Cs2WO2Cl4 (Imm2, No. 44); DFT (r2SCAN); magnetic moment: 0.00 μ_B/atom